PBEsol predicts that the lithium vanadium telluride LiVTe$_2$ (P6$_3$/mmc) has a direction-averaged hole mass m$_h$ (harmonic mean) of 1.552 mₑ, a Hill-averaged shear modulus G$_H$ of 35.30 GPa, a VRH Young's modulus of 87.06 GPa, a c$_{11}$ of 112.1 GPa and a c$_{12}$ of 31.00 GPa.